Simulation summary

## Pb4GeTe5 in C2/m, neutral Pb vacancy (site 2 of 2), 30-atom cell, from the pure elements
PBEsol results
energy of formation: 1.80 eV

## Ga8 S1 Se2 Te5 in Pm, #6
LDA results
calculated bandgap: 0.46 eV